WGa2B2 (space group Imm2) was studied in PET-OMat-S (machine-learned potential), where its formation energy equals 0.28 eV per atom.

Within LDA (VWN), Ta3VC4 (space group Cmmm, #65) is found to have an average DOS within approximately ±0.4 eV of the Fermi level of 0.386 states/eV per atom.

HfTiS4 (space group P-3m1) (+1% biaxial strain in the (0001) plane) was studied in optB88-vdW, where its strain energy Es equals 2.058 meV atom⁻¹ and its mean in-plane stress σ∥ (positive = tensile) equals 1.594 GPa.

Ga3Y2Sb5 (space group Imm2, #44) was studied in PET-MAD-S 1.6 (machine-learned potential) (remark: doubtful: it relaxed to a cell whose proportions differ from the given one's by over 8%), where its bulk modulus K equals 39 GPa.